DFT results

When Fe2AsBr in R-3m (on the lattice of Fe2PBr) is calculated with PBEsol, the calculated band gap is 0.00 eV. We ran PET-OMAD-S+D3(BJ) (machine-learned potential) on Al6ScInN8 in R-3m (+2% biaxial strain in the (0001) plane) and found that its volume is 9.3 Å³ per atom. We ran PBEsol on tetragonal InN₄Sc₂Y in I4̄m2 (+0.75% (001) biaxial strain) (remark: doubtful) and found that its static dielectric constant is 94.7. When CoPt3Si4 in Pm is calculated with PET-OMat-S (machine-learned potential), the volume is 14.4 Å³ per atom.